crystal & space group & theory & calculated band gap [eV] \\
\hline
Zr$_{2}$TiO$_{3}$ & P$\bar{6}$2m, No. 189 & DFT (r2SCAN) & 0.00 \\